At the r2SCAN+rVV10 level, Sr2SeI2 (space group R-3m, No. 166) shows an average volume per atom of 38.5 A^3/atom.